Computed values

crystal	case	method	remark	r_min(N–Ti) measured from the solute [angstrom]	site volume of the N solute from Voronoi tessellation [Å³]
interstitial N atom at the Ti(0001)/CoSi₂(111) coincidence interface with Si termination on the CoSi₂ side	most favourable solute site, one atom per 0.86 nm² of interface, 7:12 surface-cell matching, twisted by 10.9°, Ti lattice strained -2.2% and -2.2%	r²SCAN	an idealized interface, with no sites tried inside the Ti; the partner has distorted; the host has moments that may be an artifact; the interface was relaxed in a higher electronic state	2.08	9.2